{"compound": "MoLiCsP2", "space_group": "#119", "method": "r2SCAN meta-GGA", "volume [Å³ per atom]": 24.3}
{"compound": "AlCuPt2", "space_group": "#65", "method": "r2SCAN meta-GGA", "magnetic moment [μB per atom]": 0.00}
{"compound": "LiBeCO3F", "space_group": "#9", "method": "HSE06 hybrid DFT", "computed band gap [eV]": 8.06}
{"compound": "Mo2LiS4F", "space_group": "#164", "method": "r²SCAN+rVV10", "magnetic moment [μB per atom]": 0.00}